Calculations on amorphous 38.7Al2O3·54SrO·7.3P2O5 with r²SCAN with HSE06's shift (remark: a learned potential made the glass) yield a calculated Tauc gap of 5.433 eV and a refractive index at 633 nm of 1.654.

With r²SCAN with HSE06's shift, we obtain for a-Ge30Si30Se40 (at.%) (remark: a learned potential made the glass; this method failed a lab check: Tauc gap, between like materials) a calculated Tauc gap of 1.223 eV.